Calculated properties

Q: What does HSE06 give for Cu₂NiCo (space group R-3m) (remark: doubtful: the cells may be in different spin or electronic states, so their differences needn't come from the stated change)?
A: The magnetic moment is 0.70 μ_B/atom.